formula	space group	functional	a [Å]	density [g/cm3]	mean NN distance [Å]
ZrNbW4	No. 216	DFT-r2SCAN	7.553	14.18	2.822